Sc2NSe (space group No. 166)
functional: DFT (r2SCAN)
average Bader charge of Sc: 1.69 e
average Bader charge of N: -2.02 e
average Bader charge of Se: -1.37 e

In4Bi3 (space group No. 148)
functional: r2SCAN+rVV10
normalized first moment of the occupied Bi 6p projected density of states about EF: -2.77 eV

ScRhIrSn (space group I-4m2)
functional: DFT (r2SCAN)
5s-projected electron count per Sn site in the occupied bands: 1.3
normalized first moment of the occupied Sn 5s projected density of states about EF: -8.82 eV
5p-projected electron count per Sn site in the occupied bands: 2.8
normalized first moment of the occupied Sn 5p projected density of states about EF: -4.31 eV

Ba2GeO2Te2 (space group P21/m)
functional: r2SCAN+rVV10 shifted to the HSE06 gap
zero-frequency electronic refractive index: 2.47
optical permittivity ε_opt: 6.08
optical constant n at 589 nm: 2.76
birefringence in the long-wavelength limit: 0.517
optical anisotropy Δn (589 nm): 0.945
direct absorption onset at α = 1 μm⁻¹: 2.44 eV

ScMgCu4Al2 (space group No. 123)
functional: DFT (r2SCAN)
average Bader charge of Sc: 1.50 e
average Bader charge of Mg: 1.60 e
average Bader charge of Cu: -1.18 e
average Bader charge of Al: 0.82 e

InSn2VCl8 (space group No. 2)
functional: r2SCAN+U+rVV10 shifted to the HSE06 gap
calculated absorption onset relative to the band gap: 0.11 eV
direct absorption onset at α = 10 μm⁻¹: 4.64 eV
α_dir(589 nm): 0.00 per μm
ideal solar cell efficiency for a 0.5 μm thick absorber with direct absorption only: 13.2 %

NaPrFeH6 (space group No. 156)
functional: DFT (r2SCAN)
hole eff. mass (c direction): 3.3 m_0

SrSnOTe (space group No. 62)
functional: r2SCAN+rVV10
bulk-to-shear modulus ratio: 1.57
longitudinal wave velocity: 3.25 km/s
transverse elastic wave velocity vt: 1.91 km/s
vm: 2.11 km/s
Debye temperature θD: 213 K
minimum lattice thermal conductivity κ_min: 0.45 W m⁻¹ K⁻¹

Li3PaTi4O12 (space group No. 204)
functional: r2SCAN with spin–orbit coupling
valence-band ΔSO: 0.022 eV
SOC-induced valence-band spin splitting: 0.00 meV
valence-band linear Rashba/Dresselhaus spin-splitting coefficient: 0.00 eV Å
conduction-band spin splitting: 0.00 meV
conduction-band spin-splitting coefficient α: 0.00 eV Å

Sr6FeN5 (space group No. 193)
functional: DFT (r2SCAN)
bulk modulus B: 68 GPa

AgZnSb (space group No. 39), Sb-121 Mossbauer data
functional: DFT (r2SCAN)
chemical isomer shift of antimony with respect to InSb: 0.58 mm/s
Sb quadrupole coupling constant: 2.49 mm/s
EFG Vzz (Sb): -5.67 ×10²¹ V/m²
EFG asymmetry (Sb): 0.49

Nb3Mn8Ga (space group R3m)
functional: DFT (r2SCAN)
Nb 4d partial density of states at the Fermi level per eV per Nb atom: 0.79
Mn 3d partial density of states at the Fermi level per eV per Mn atom: 0.60
Ga 4s partial density of states at the Fermi level per eV per Ga atom: 0.035
Ga 4p partial density of states at the Fermi level per eV per Ga atom: 0.20

Sr2MnIr3Ge4 (space group No. 115)
functional: DFT (r2SCAN)
average Bader charge of Sr: 1.40 e
average Bader charge of Mn: 0.61 e
average Bader charge of Ir: -1.19 e
average Bader charge of Ge: 0.04 e

EuZn(OH)4·H2O (space group No. 2)
functional: DFT (r2SCAN)
m(Eu): 6.71 μ_B

SrZnSbF (space group No. 129)
functional: DFT (r2SCAN)
first-neighbor distance r(Sr–F): 2.51 angstrom
first-neighbor distance r(Zn–Sb): 2.73 angstrom

Pd4AuHgAs (space group No. 123)
functional: DFT (r2SCAN)
4s-projected electron count per As site in the occupied bands: 1.6
normalized first moment of the occupied As 4s projected density of states about EF: -12.30 eV
4p-projected electron count per As site in the occupied bands: 3.4
normalized first moment of the occupied As 4p projected density of states about EF: -4.94 eV

Mg3Nb2O8 (space group No. 12)
functional: DFT (r2SCAN)
bulk modulus B: 118 GPa

ZnC2O4N4H6 (space group Pc)
functional: r2SCAN+rVV10
elastic constant C44: 15.3 GPa
elastic constant C55: 21.6 GPa
elastic constant C66: 19.4 GPa
elastic constant C15: 13.7 GPa
elastic constant C25: 7.1 GPa
elastic constant C35: 14.2 GPa

Co3Rh2Ir4 (space group No. 12)
functional: DFT (r2SCAN)
E_form: 0.02 eV/atom

Mg3Ga4Ge2 (space group P-62m)
functional: DFT (r2SCAN)
average volume per atom: 18.6 A^3/atom

NaCeBrCl4 (space group C2/m)
functional: r2SCAN+rVV10
hole eff. mass (3° from a): 2.0 m_0
hole effective mass along the b axis: 2.6 m_0
mh* (3° from c*): 30 m_0

ScNi5Ge2 (space group No. 71)
functional: DFT (r2SCAN)
magnitude of e²qQ/h at the Ge site: 32.0 MHz
Ge NQR frequency ν_NQR (highest line): 5.32 MHz

MnFeCrSe4 (space group No. 91)
functional: DFT (r2SCAN)
net spin moment: 0.43 μB/atom

CaCoGe2 (space group No. 63)
functional: DFT (r2SCAN)
remark: metallic, and in good metals electrons carry most of the heat
bulk-to-shear modulus ratio: 2.85
longitudinal wave velocity: 4.85 km/s
transverse elastic wave velocity vt: 2.37 km/s
vm: 2.66 km/s
Debye temperature θD: 302 K
minimum lattice thermal conductivity κ_min: 0.77 W m⁻¹ K⁻¹

NbPtSi (space group P-62m)
functional: DFT (r2SCAN)
abs. cross section per particle volume (small sphere in water, 400–700 nm): 13 μm²/μm³
abs. cross section per particle volume (small sphere in water, 700–1350 nm): 4.6 μm²/μm³

CaHf4N6 (space group No. 63)
functional: DFT (r2SCAN)
average volume per atom: 12.7 A^3/atom

ScHfN2 (space group No. 166)
functional: DFT (r2SCAN)
L*: 89
redness (a*): -8
CIE 1976 b* coordinate: 99
metric chroma C*ab: 99

KTlNbCl6 (space group No. 163)
functional: r2SCAN+rVV10
electron density-of-states effective mass: 3.5 m_0
300 K effective density of conduction-band states NC: 1.6e+20 per cm³
energy of the next same-spin conduction band above the lowest conduction band: 0.00 eV
ΔE from CBM to opposite-spin CBM: 0.46 eV
mh: 6.3 m_0
hole DOS effective mass: 5.3 m_0

Mn3Sb(PO4)4 (space group No. 6)
functional: r2SCAN+U
convex hull distance ΔE_hull: 77 meV/atom
ρ: 3.86 g/cm³
formation energy per atom including spin-orbit coupling: -2.230 eV/atom

Mg6Rh2Ag (space group No. 164)
functional: DFT (r2SCAN)
abs. cross section per particle volume (small sphere in water, 400–700 nm): 20 μm²/μm³
abs. cross section per particle volume (small sphere in water, 700–1350 nm): 6.1 μm²/μm³

Cs2RbHg2Br7 (space group No. 139)
functional: r2SCAN+rVV10
E_form: -1.30 eV/atom

Mg7InGa5 (space group No. 44)
functional: DFT (r2SCAN)
real part of the dielectric function at 633 nm: -32
imaginary part of the dielectric function at 633 nm: 19